First-principles data

We ran PBE on PbTiO2Te (P4/mmm) and found that its elastic stiffness constant C$_{44}$ is 12.20 GPa and its Poisson's ratio ν$_{H}$ in the Hill approximation is 0.307.
When ZrCoP (F$\bar{4}$3m) is calculated with PBEsol, the elastic stiffness constant C$_{44}$ is 81.58 GPa, the Poisson's ratio ν$_{H}$ in the Hill approximation is 0.291, the longitudinal sound velocity v$_{l}$ (polycrystalline) is 6.716 km/s, the transverse wave speed c$_{T}$ in a polycrystalline solid is 3.648 km/s and the elastic Debye temperature θ$_{D}$ is 491.9 K.
When CaAs2O6 (P-31m) is calculated with PET-OMat-S (machine-learned potential), the elastic stiffness constant C$_{44}$ is 42.16 GPa, the Poisson's ratio ν$_{H}$ in the Hill approximation is 0.278, the longitudinal sound velocity v$_{l}$ (polycrystalline) is 6.702 km/s, the transverse wave speed c$_{T}$ in a polycrystalline solid is 3.719 km/s and the elastic Debye temperature θ$_{D}$ is 538.8 K.
We ran PBEsol on B2 RuTi and found that its elastic stiffness constant C$_{44}$ is 91.23 GPa, its Poisson's ratio ν$_{H}$ in the Hill approximation is 0.292, its longitudinal sound velocity v$_{l}$ (polycrystalline) is 6.623 km/s, its transverse wave speed c$_{T}$ in a polycrystalline solid is 3.587 km/s and its elastic Debye temperature θ$_{D}$ is 493.2 K.
When TaWCN (P$\bar{6}$) is calculated with PET-OMat-S (machine-learned potential), the elastic stiffness constant C$_{44}$ is 156.8 GPa, the Poisson's ratio ν$_{H}$ in the Hill approximation is 0.294, the longitudinal sound velocity v$_{l}$ (polycrystalline) is 5.985 km/s, the transverse wave speed c$_{T}$ in a polycrystalline solid is 3.233 km/s and the elastic Debye temperature θ$_{D}$ is 476.4 K.
When YPbPSe (P4/mmm) is calculated with MACE-MPA-0 (machine-learned potential), the elastic stiffness constant C$_{44}$ is 21.28 GPa, the Poisson's ratio ν$_{H}$ in the Hill approximation is 0.282, the longitudinal sound velocity v$_{l}$ (polycrystalline) is 4.068 km/s, the transverse wave speed c$_{T}$ in a polycrystalline solid is 2.241 km/s and the elastic Debye temperature θ$_{D}$ is 250.2 K.
We ran PBE on CsCl-type YAu (at the lattice parameters of YZn) and found that its elastic stiffness constant C$_{44}$ is 36.98 GPa, its Poisson's ratio ν$_{H}$ in the Hill approximation is 0.332, its longitudinal sound velocity v$_{l}$ (polycrystalline) is 3.681 km/s, its transverse wave speed c$_{T}$ in a polycrystalline solid is 1.847 km/s and its elastic Debye temperature θ$_{D}$ is 216.6 K.
We ran PBE on ScS (Fm-3m) (on the lattice of LaS) and found that its elastic stiffness constant C$_{44}$ is 18.35 GPa and its Poisson's ratio ν$_{H}$ in the Hill approximation is 0.164.